Simulation summary

- Zn₃S₂Te [I4̄m2], -1.5% uniaxial strain along [001], other dimensions held: Stillinger-Weber (force field) elastic strain energy 1.679 meV atom⁻¹, uniaxial stress (+ tensile, − compressive) -1.602 GPa
- PoO2 [Fm-3m], +3% biaxial strain in the (001) plane, other dimensions held: DFT-r2SCAN elastic strain energy 32.10 meV atom⁻¹, half-trace of the in-plane stress tensor (compression negative) 11.87 GPa